Calculated properties

Crystal & Symmetry & Functional & Result \\
\hline
rhombohedral CSSc$_{2}$ & R3m, No. 160 & PBEsol on HSE06 bands + SOC & electron mobility at 300 K (along c) 219.7 cm²/(V s); electron mobility at 300 K (normal to the strained plane) 219.7 cm²/(V s) \\
GeSiC2 & P-4m2 & PBEsol on HSE06 bands + SOC & electron mobility at 300 K (along c) 2085 cm²/(V s) \\
trigonal HInSSi$_{2}$ & P3m1, No. 156 & PBEsol on HSE06 bands + SOC & electron mobility at 300 K (along c) 272.1 cm²/(V s); hole mobility at 300 K (mean over directions) 62.66 cm²/(V s); hole mobility at 300 K (in the basal plane) 93.93 cm²/(V s); hole mobility at 300 K (along c) 0.138 cm²/(V s) \\